crystal & symmetry & functional & volume [Å^3/atom] \\
\hline
Ru3V & Pm-3m, #221 & r2SCAN & 13.4 \\